At the CCSD(T)//ωB97X-D3(BJ) level, the gas-phase dissociative electron attachment e⁻ + BCl2(OSiH3) → BCl(OSiH3) + Cl⁻ (remark: not checked against measurements) shows a thermochemical threshold energy at 0 K of 1.58 eV.

According to PBE0-D3(BJ)//ωB97X-D3(BJ), the gas-phase electron-impact dissociative ionization AuCl + e⁻ → Cl⁺ + Au + 2e⁻ (remark: not checked against measurements) has a thermochemical threshold energy at 0 K of 15.88 eV.

According to harmonic transition-state theory on r2SCAN+rVV10//rev-vdW-DF2, the reaction Mo((CH3)3CN)2(N(CH3)2)2* → Mo(CH3C(CH2)(CH3)N)((CH3)3CN)(N(CH3)2)2* + H* on Mo(111) (remark: the same calculation in rev-vdW-DF2 missed its lab check on barriers) has a log10 of the forward rate constant in s⁻¹ (200 °C) of 8.2, a log10 of the forward rate constant in s⁻¹ (300 °C) of 9.0, a log10 of the forward rate constant in s⁻¹ (400 °C) of 9.6, a log10 of the backward rate constant in s⁻¹ (300 °C, per site at unit coverages) of 4.6 and a log10 of the reaction probability per collision from the gas (300 °C) of 0.0.

At the HSE06 level, interstitial H in monoclinic HfO2 (P21/c) (charge 0, spin 1/2, about C1 symmetry, nucleus: Hf with 7 O at 2.04 to 2.25 Å, 4.29 Å from the atom with the most spin) (remark: this charge is never the stable one) shows a net spin on the atom (in its Voronoi cell) of 0.006 electrons, a net p spin on the atom (in its PAW sphere) of 0.001 electrons and a net d spin on the atom (in its PAW sphere) of 0.006 electrons.

At the r2SCAN+rVV10 level, tetrakis(ethylmethylamido)hafnium adsorbed on a full inhibitor layer of 3-hexyne (bound by hexyne → C6H9* + ½ H2; 3.4 per nm²) on bare (110) face of tungsten (1.48 nm² periodic slab model) (remark: not checked against measurements) shows a molecular adsorption energy (negative if bound) of -0.85 eV.

At the PBEsol on r2SCAN geometries level, one impact of a neutral 50 eV Ar atom on uncovered Cu(111) substrate (normal incidence, aimed 0.1 Å from the topmost Cu atom, impact parameters 0.10 Å to top-layer Cu and 1.36 Å to Cu lying 2.1 Å below the top, slab temperature 0 K) (remark: not checked against measurements; a longer run might end differently; one trajectory, not a mean; too near zero to tell its sign) shows a lasting energy change (of the relaxed slab and whatever left it, at rest, over the untouched slab and the free projectile) of 0.06 eV.

At the transition-state theory on r2SCAN+rVV10 with PBEsol's prefactor level, a single Mo adatom on Ru(0001) with Mg in a quarter of its top layer (remark: not checked against measurements; the slab's magnetism may be an artefact; the added element's arrangement is assumed) shows a rate per path of hopping in the easiest direction (25 °C) of 5.7e-29 s⁻¹, a rate per path of hopping in the easiest direction (100 °C) of 9.3e-21 s⁻¹, a rate per path of hopping in the easiest direction (250 °C) of 2.1e-11 s⁻¹ and a rate per path of hopping in the easiest direction (400 °C) of 3.3e-06 s⁻¹.

At the transition-state theory with Eckart tunneling on r2SCAN-D4//ωB97X-D3(BJ) level, the gas-phase reaction MoCl5 + cyclo[NHSiH2NHSiH2] → Mo(NHSiH2NHSiH2Cl)Cl4 (second reactant: a molecular model of a silazane ring of two Si; surface modeled: silicon nitride) (remark: not checked against measurements; a structure keeps a stray imaginary mode; overstated, as the saddle lies below the reactants) shows a log10 of the rate constant in cm³ molecule⁻¹ s⁻¹ (100 °C, high-pressure limit) of -10.1, a log10 of the rate constant in cm³ molecule⁻¹ s⁻¹ (200 °C, high-pressure limit) of -11.2, a log10 of the rate constant in cm³ molecule⁻¹ s⁻¹ (300 °C, high-pressure limit) of -12.0 and a log10 of the rate constant in cm³ molecule⁻¹ s⁻¹ (400 °C, high-pressure limit) of -12.6.

At the ωB97M-V without VV10//ωB97X-D3(BJ) level, gaseous AlH2(iPr) (name: dihydrido(isopropyl)aluminium) (remark: not checked against measurements) shows a mean static electronic polarizability of 10.2 Å³.

According to r2SCAN+rVV10, an unsupported (100) nanosheet comprising 6 cationic layers of m-ZrO2 (P21/c) (1 O replaced by 2 F apiece on each surface per 28 Å² cell) (remark: not checked against measurements) has a spacing between cation layers 1 and 2 (counted from the surface, mean of both faces) of 2.284 Å, a spacing between cation layers 2 and 3 (counted from the surface, mean of both faces) of 2.804 Å and a spacing between cation layers 3 and 4 (counted from the surface, mean of both faces) of 2.258 Å.

According to r2SCAN, a Ga atom (neighbours O at 1.83, 1.88, 1.93, 1.95 and 2.14 Å; nearest metal Ga at 2.91 Å; 3.73 Å from the defect) at interstitial H (charge 0; as a hydroxyl; nearest metals Ga at 2.2 Å, Ga at 2.6 Å, Ga at 2.7 Å, Ga at 2.7 Å and Ga at 2.7 Å) in amorphous form of Ga2O3 (remark: a learned potential made the glass; this form is never the stable one in HSE06) has a net s spin on the atom (in its PAW sphere) of -0.001 electrons, a net p spin on the atom (in its PAW sphere) of -0.002 electrons and a net d spin on the atom (in its PAW sphere) of 0.000 electrons.

According to optB88-vdW//r2SCAN+rVV10, the reaction [C2H6N]* + MoCp2H2 → H* + [C2H6N]MoH(C5H5)2 (MoCp2H2 = bis(cyclopentadienyl)dihydridomolybdenum) at a full inhibitor layer of bis(dimethylamino)dimethylsilane (bound by SiMe2(NMe2)2 → SiC4H12N* + C2H6N*; 1.1 per nm²) on pristine (100) surface of TiN (1.78 nm² periodic slab model) (remark: not checked against measurements; from a constrained structure, not a true saddle; its electronic state is in doubt; the true top may be higher) has an activation barrier (from the adsorbed state) of 2.88 eV.

At the B3LYP-D4/C-PCM level, the second intermediate in the aqueous cleavage of the Si-Si bond of Si(SiH3)2(OH)-SiH3 (a cluster model of silicon) by HF (1 further explicit water, etchant at 1 mol/L, associative path; at this point: with the bond broken and a new group on the center) shows a Si-Si distance (bond to the leaving group) of 4.060 Å, a Si-F distance (new bond) of 1.646 Å and an angle between the new bond and the bond to the leaving group of 174 degrees.

According to a mean-field microkinetic model on optB88-vdW//rev-vdW-DF2 (worse than guessing on published processes), thermally activated (plasma-free) ALD of RhAl on RhAl(110) exposing both Al and Rh, exposures in the order RhF6, Al(CH3)2Cl, H2 (doses: 10 Pa for 2 s then 100 Pa for 10 s then 100 Pa for 10 s, with 5 s purges) (remark: this model missed its lab check; saturation is unsure, as dense layers rebuild the surface; the window has gaps; a dose's limit may be the assumed depth at some temperatures) has a lowest temperature of the ALD window (scanned from 50 to 400 °C) of 100 °C.

At the r2SCAN+rVV10 level, the etch step (*N)2SiF2 + HF(g) → (*N)SiF3 + *NH (HF breaking the Si-N back bond; once the site has reacted with 1 HF) on Si3N4 (amorphous, surface NH2: 4.3 nm⁻², surface NH: 4.3 nm⁻²) (reacting Si: initial d(Si-F) = 1.59, 1.61 Å, d(Si-N) = 1.73, 1.75 Å, 1.73 Å bond broken, 1.16 nm² supercell) (remark: its edge-sharing tetrahedra may be unusually reactive; one patch of a glass that a learned potential made; one site of one small amorphous model; the surface is metastable, as it has a lower form) shows a length of the new Si-F bond in the product of 1.59 Å and a length of the new N-H bond in the product of 1.02 Å.

According to HSE06 on r2SCAN geometries, an In atom (with a share of the trapped electrons; neighbours O at 2.10, 2.27, 2.30, 2.39 and 2.47 Å; nearest metal In at 2.89 Å; 2.82 Å from the defect) at interstitial H (charge -1; as a hydroxyl; nearest metals Ga at 2.3 Å, Zn at 2.5 Å, Ga at 2.6 Å, In at 2.8 Å and In at 2.8 Å) in amorphous In-Ga-Zn oxide (In:Ga:Zn = 3:2:1) (remark: such values missed their lab check, which had only other elements; a learned potential made the glass; metals trap two of the electrons, and in HSE06 such forms are almost never as stable as charge +1; includes a lasting rearrangement of the glass) has a quadrupole coupling C_Q of ¹¹⁵In of -275 MHz and a field-gradient asymmetry η of 0.11.

At the r2SCAN on r2SCAN+rVV10 geometries level, one N2 molecule in amorphous phosphosilicate with a 1:8 phosphorus-to-silicon atom ratio (represented by Si32P4O74) (min.-energy site, 1 cell, d(center–nearest atom) = 2.73 Å in pristine glass, min. contact d(N···O) = 2.74 Å) (remark: not checked against measurements; the glass is a bond-switching model) shows a solution energy (from the free gas, negative if bound) of 0.05 eV.

According to r2SCAN+rVV10, near-interface oxygen vacancy in a-SiO2/a-InGaZnO4, structural model 2 (1.3 Å into the amorphous InGaZnO4 from interface 2, total charge 0, reaction: the O vacancy + H2 → 2 H on its cations) (remark: one path at one site in one model; an end point may not be fully relaxed; not checked against measurements) has an energy of the final state relative to the neutral site alone and H2 in the gas of 0.16 eV.

According to ωB97M-V//ωB97X-D3(BJ), gaseous NbCl4(NCO) (name: tetrachloro(isocyanato)niobium) has a N 2p share of the orbital emptied by vertical ionization of 46 %, a Cl 3p share of the orbital emptied by vertical ionization of 25 %, a O 2p share of the orbital emptied by vertical ionization of 24 % and a root-mean-square radius of the orbital emptied by vertical ionization of 2.1 Å.

According to r2SCAN+rVV10, BMe3 adsorbed on amorphous SiO2 with 4.1 OH per nm² (molecularly adsorbed at 0.69 per nm²) (remark: one small patch, and a learned potential made the glass; the surface is metastable, as it has a lower form) has a shortest nonbonded distance from adsorbate H to surface H of 1.85 Å.

According to harmonic transition-state theory on rev-vdW-DF2, *SiCl2CH3 decomposition to *CH3 + *SiCl2 over the Si-terminated (021) facet of ZrSi2 (lattice constants c < a < b) (remark: this method missed its lab check on barriers) has a log10 of the forward rate constant in s⁻¹ (200 °C) of -3.6, a log10 of the forward rate constant in s⁻¹ (300 °C) of -0.8, a log10 of the forward rate constant in s⁻¹ (400 °C) of 1.2 and a log10 of the backward rate constant in s⁻¹ (300 °C, per site at unit coverages) of -3.0.

According to r2SCAN + T-matrix and Boltzmann transport, a Rh-for-Si substitution in 4H-SiC (4H phase, 1×10²⁰ cm⁻³ defects on Si h sites, charge state +1, without free-carrier scattering) (remark: this method missed its lab check on dopants that give free carriers; the defect's scattering is probably a little low) has a lattice thermal conductivity at 300 K (perpendicular to c) of 180 W/(m K) and a lattice thermal conductivity at 300 K (along c) of 157 W/(m K).

According to optB88-vdW//r2SCAN+rVV10, the reaction O-[C3H9Si]* + MoCl5 → O-MoCl4* + [C3H9Si]Cl at a full inhibitor layer of (dimethylamino)trimethylsilane (bound by SiMe3(NMe2) + H* → SiC3H9* + C2H7N; 3.4 per nm²), less one molecule per cell, on amorphous TiO2 with 4.1 OH/nm² (1.46 nm² periodic slab model) (remark: not checked against measurements; from a constrained structure, not a true saddle; one patch of a glass that a learned potential made; the true top may be higher) has a transition-state energy (relative to the separated reactants) of -0.87 eV and an activation barrier (from the adsorbed state) of 0.16 eV.

At the rev-vdW-DF2 level, the dissociation step *CHC(CF3)O → *CF3CO + *CH on the (211) facet of Ir (remark: not checked against measurements) shows a reaction energy (each species adsorbed separately) of -0.52 eV.

At the scalar-relativistic CCSD(T) level, an isolated pair of neutral Li and Zr atoms (lowest electronic state found, relative to the separate atoms) (remark: not checked against measurements) shows an interaction energy (0.1 Å apart) of 8293.3 eV, an interaction energy (0.125 Å apart) of 5736.3 eV, an interaction energy (0.15 Å apart) of 4149.9 eV, an interaction energy (0.2 Å apart) of 2406.4 eV, an interaction energy (0.25 Å apart) of 1554.1 eV and an interaction energy (0.3 Å apart) of 1077.0 eV.

According to rev-vdW-DF2, the reaction CHCHCHCHCH* → CHCHCCHCH* + H* on Ni(111) has a C-H distance in the transition state (breaking bond) of 1.65 Å, a magnitude of the transition state's imaginary frequency (rigid slab) of 835 cm-1, a net Bader charge on the adsorbate in the transition state of -0.98 e and a zero-point correction to the forward barrier of -0.14 eV.

At the rev-vdW-DF2 level, an adlayer of CHC on Si-terminated HfSi(210) (axes b < c < a) (1.07 nm² cell) shows a work function (0.9 per nm²) of 4.40 eV, a mean Bader charge per adsorbate (0.9 per nm²) of -2.01 e, a work function (1.9 per nm²) of 4.38 eV, a mean Bader charge per adsorbate (1.9 per nm²) of -2.00 e, a work function (2.8 per nm²) of 4.45 eV and a mean Bader charge per adsorbate (2.8 per nm²) of -2.01 e.

According to r2SCAN+rVV10, atomic O adsorbed on hydroxylated tetragonal SrTiO3(001), SrO-ended, with 3.3 OH that bridge two Sr and 3.3 lattice OH per nm² (areal density of adsorbates: 0.83 nm⁻²) (remark: the real surface's reconstruction is left out; the surface is metastable, as it has a lower form; a bond of the surface opens) has a net Bader charge on the adsorbate of -0.73 e, a vacuum level shift on adsorption of 0.34 eV and a magnitude of the adsorbate's Hirshfeld spin moment of 0.00 μB.

According to optB86b-vdW on r2SCAN geometries, Ru migration by the vacancy mechanism in Os (P63/mmc) (on Os's site, paired with a vacancy of Os) (remark: the same calculation in r2SCAN missed its lab check on differences between solutes) has an activation energy of diffusion with equilibrium vacancies of 6.36 eV and an activation energy of diffusion at a fixed vacancy concentration of 3.05 eV.

According to PBEsol on HSE06 geometries, a Fe-for-Ga substitution in indium gallium zinc oxide InGaZnO4 (P2/m) (Ga and Zn ordered in rows, charge 0, spin 5/2, about Cs symmetry, nucleus: O with 1 Ga at 1.88 Å, 1 Fe at 1.92 Å and 1 Zn at 1.99 Å, 1.92 Å from the atom with the most spin, mean of 2 alike) has an isotropic ¹⁷O hyperfine coupling a of -12.0 MHz, an axial ¹⁷O hyperfine coupling b (A∥ = a + 2b) of -1.93 MHz, a quadrupole coupling eQVzz/h of ¹⁷O of 3.81 MHz and a net spin on the atom (in its Voronoi cell) of 0.184 electrons.

At the PBEsol level, a lone O ad-atom directly on GaN(10-10), with no layer in between (remark: the same calculation in r2SCAN+rVV10 missed its lab check on barriers) shows a hopping diffusion barrier in the second easiest direction of 1.641 eV.

At the LC-ωPBE-D3(BJ)/SMD//B3LYP-D4 with no outer waters level, the aqueous conversion of [Ce(C3H3O4)(H2O)7]²⁺ (capped square antiprismatic, doublet, ligand bound by 2 carboxyl O, protonated at carboxyl O) to [Ce(C3H3O4)(H2O)7]²⁺ (square antiprismatic, doublet, ligand bound by 1 carboxyl O, protonated at carboxyl O) (ligand, in any protonation state: malonate) (remark: not checked against measurements) shows a standard Gibbs energy change at 25 °C of 2.7 kJ/mol.